Calculated properties

Compound & Case & Method & Remark & Result \\
\hline
Ga-Zn-O in the amorphous phase (Ga:Zn at. ratio 2:1) & O atom (neighbours Ga at 1.87 Å (which has 4 O), Ga at 1.89 Å (4 O), Ga at 2.04 Å (5 O); 3.32 Å from the defect) at an O vacancy with one H 2.5 Å away (charge -1; as H on metal; the missing O was bonded to 2 Ga and 2 Zn; the metals nearest to the vacant site are Zn at 1.6 Å, Ga at 2.1 Å, Ga at 2.2 Å, Zn at 2.4 Å and Ga at 3.6 Å) & DFT (r2SCAN) & such values missed their lab check; a learned potential made the glass; metals trap two of the electrons & ¹⁷O quadrupolar coupling constant C_Q 5.60 MHz; quadrupolar asymmetry 0.13 \\
In-Ga-O in the amorphous phase (In:Ga at. ratio 1:5) & O atom (bonded to 1 In and 2 Ga; 2.71 Å from the defect) at interstitial H (charge -1; as a hydroxyl; nearest metals Ga at 2.6 Å, Ga at 2.6 Å, Ga at 2.8 Å, Ga at 2.8 Å and In at 3.0 Å) & HSE06 on r²SCAN geometries & such values missed their lab check; a learned potential made the glass; the structure isn't a minimum in HSE06; metals trap two of the electrons, and in HSE06 such forms are almost never as stable as charge +1; includes a lasting rearrangement of the glass & ¹⁷O quadrupolar coupling constant C_Q -4.76 MHz \\
amorphous oxide with a metal composition of In:Ga:Zn = 3:2:1 & O atom (bonded to 1 In, 1 Ga and 2 Zn; 2.44 Å from the defect) at an O vacancy (charge +2; the missing O was bonded to 1 In and 2 Ga; nearest metals In at 2.3 Å, Ga at 2.3 Å, Ga at 2.4 Å, In at 2.9 Å and In at 3.4 Å) & DFT (r2SCAN) & such values missed their lab check; a learned potential made the glass; includes a lasting rearrangement of the glass & ¹⁷O quadrupolar coupling constant C_Q -3.89 MHz; quadrupolar asymmetry 0.68 \\
amorphous In-Ga oxide (In:Ga = 1:2) & O atom (bonded to 1 In and 3 Ga; 2.49 Å from the defect) at an O vacancy holding two H (charge 0; as two H on metals; the missing O was bonded to 1 In and 2 Ga; nearest metals Ga at 2.0 Å, Ga at 2.2 Å, In at 2.3 Å, Ga at 2.8 Å and Ga at 3.5 Å) & HSE06 on r²SCAN geometries & such values missed their lab check; a learned potential made the glass & ¹⁷O quadrupolar coupling constant C_Q 1.63 MHz \\
amorphous In-Zn oxide (In:Zn = 1:1) & O atom (bonded to 2 In and 2 Zn; 3.49 Å from the defect) at an O vacancy holding two H (charge +2; as one H on metal and a hydroxyl; the missing O was bonded to 2 In and 2 Zn; nearest metals Zn at 1.9 Å, In at 2.1 Å, Zn at 2.6 Å, In at 3.0 Å and In at 3.6 Å) & DFT (r2SCAN) & such values missed their lab check; a learned potential made the glass & ¹⁷O quadrupolar coupling constant C_Q 3.03 MHz; quadrupolar asymmetry 0.23 \\
amorphous Ga-Zn oxide (Ga:Zn = 1:2) & O atom (bonded to 2 Ga and 1 Zn at 1.82 to 2.00 Å), defect-free, quenched sample 3 & DFT (r2SCAN) & such values missed their lab check; a learned potential made the glass & ¹⁷O quadrupolar coupling constant C_Q 5.77 MHz; quadrupolar asymmetry 0.44 \\
In-Zn-O in the amorphous phase (In:Zn at. ratio 5:1) & O atom (of a hydroxyl; neighbours In at 2.22 Å (which has 5 O), In at 2.26 Å (5 O), In at 2.27 Å (6 O); H at 1.002 Å; 1.0 Å from the defect) at interstitial H (charge +1; as a hydroxyl; nearest metals In at 2.5 Å, In at 2.6 Å, In at 2.7 Å, In at 2.8 Å and Zn at 2.9 Å) & HSE06 on r²SCAN geometries & such values missed their lab check; a learned potential made the glass & ¹⁷O quadrupolar coupling constant C_Q -4.10 MHz; quadrupolar asymmetry 0.74 \\
a-InGaZnO₄ (cooling rate 3 K/ps) & O atom (bonded to 1 In, 1 Ga and 2 Zn; 2.83 Å from the defect) at an O vacancy with one H 2.2 Å away (charge -1; as H on metal; the missing O was bonded to 1 In, 1 Ga and 2 Zn; the metals nearest to the vacant site are Ga at 1.7 Å, Zn at 1.8 Å, Zn at 2.3 Å, In at 2.4 Å and Zn at 2.9 Å) & LAK on r²SCAN geometries & such values missed their lab check; a learned potential made the glass; metals trap two of the electrons, and in HSE06 such forms are almost never as stable as charge +1; the sign means little, as η is near 1 & ¹⁷O quadrupolar coupling constant C_Q -1.35 MHz \\
In-Zn-O in the amorphous phase (In:Zn at. ratio 1:2) & O atom (bonded to 2 In and 1 Zn; 3.66 Å from the defect) at an O vacancy with two H 4.1 and 4.2 Å away (charge 0; as two H on metals; the missing O was bonded to 4 In; the metals nearest to the vacant site are In at 2.3 Å, In at 2.6 Å, In at 2.6 Å, In at 2.8 Å and Zn at 3.0 Å) & LAK on r²SCAN geometries & such values missed their lab check; a learned potential made the glass & ¹⁷O quadrupolar coupling constant C_Q 3.26 MHz \\
Ga-Zn-O in the amorphous phase (Ga:Zn at. ratio 1:5) & O atom (bonded to 4 Zn; 3.87 Å from the defect) at an O vacancy with one H 2.3 Å away (charge -1; as H on metal; the missing O was bonded to 2 Ga and 1 Zn; the metals nearest to the vacant site are Ga at 1.6 Å, Ga at 1.8 Å, Zn at 2.5 Å, Zn at 2.9 Å and Zn at 3.3 Å) & DFT (r2SCAN) & such values missed their lab check; a learned potential made the glass; metals trap two of the electrons, and in HSE06 such forms are almost never as stable as charge +1 & ¹⁷O quadrupolar coupling constant C_Q -1.45 MHz; quadrupolar asymmetry 0.79 \\
amorphous oxide with a metal composition of In:Ga:Zn = 1:4:1 & O atom (bonded to 1 In and 2 Ga at 1.85 to 2.11 Å), pristine, quenched model 3 & HSE06 on r²SCAN geometries & such values missed their lab check; a learned potential made the glass & ¹⁷O quadrupolar coupling constant C_Q 5.67 MHz \\
amorphous oxide with a metal composition of In:Ga:Zn = 4:1:1 & O atom (bonded to 3 In; 3.11 Å from the defect) at an O vacancy holding one H (charge +1; as H on metal; the missing O was bonded to 4 In; nearest metals In at 2.1 Å, In at 2.2 Å, In at 2.3 Å, In at 2.8 Å and In at 3.8 Å) & HSE06 on r²SCAN geometries & such values missed their lab check; a learned potential made the glass & ¹⁷O quadrupolar coupling constant C_Q 4.79 MHz \\
amorphous In-Ga oxide (In:Ga = 1:1) & O atom (bonded to 1 In and 2 Ga; 2.68 Å from the defect) at an O vacancy holding one H (charge -1; as H on metal; the missing O was bonded to 3 In and 1 Ga; nearest metals Ga at 1.9 Å, In at 2.4 Å, In at 2.6 Å, In at 2.7 Å and In at 3.1 Å) & DFT (r2SCAN) & such values missed their lab check; a learned potential made the glass; it may ionize in a larger cell; metals trap two of the electrons, and in HSE06 such forms are almost never as stable as charge +1; includes a lasting rearrangement of the glass & ¹⁷O quadrupolar coupling constant C_Q 5.95 MHz; quadrupolar asymmetry 0.33 \\
amorphous oxide with a metal composition of In:Ga:Zn = 3:1:1 & O atom (bonded to 2 In, 1 Ga and 1 Zn; 3.22 Å from the defect) at an O vacancy holding two H (charge +2; as one H on metal and a hydroxyl; the missing O was bonded to 3 In and 1 Zn; nearest metals In at 2.1 Å, In at 2.2 Å, Zn at 2.7 Å, In at 2.7 Å and Zn at 2.9 Å) & DFT (r2SCAN) & such values missed their lab check; a learned potential made the glass & ¹⁷O quadrupolar coupling constant C_Q -2.09 MHz; quadrupolar asymmetry 0.79 \\
amorphous oxide with a metal composition of In:Ga:Zn = 2:3:1 & O atom (bonded to 2 In and 1 Ga at 1.85 to 2.19 Å), pristine, quenched model 3 & HSE06 on r²SCAN geometries & such values missed their lab check; a learned potential made the glass & ¹⁷O quadrupolar coupling constant C_Q 6.08 MHz \\
In-Zn-O in the amorphous phase (In:Zn at. ratio 1:5) & O atom (bonded to 4 Zn; 3.41 Å from the defect) at an O vacancy (charge +2; the missing O was bonded to 1 In and 3 Zn; nearest metals Zn at 2.0 Å, Zn at 2.2 Å, Zn at 2.5 Å, In at 2.6 Å and In at 3.3 Å) & DFT (r2SCAN) & such values missed their lab check; a learned potential made the glass & ¹⁷O quadrupolar coupling constant C_Q 2.08 MHz; quadrupolar asymmetry 0.36 \\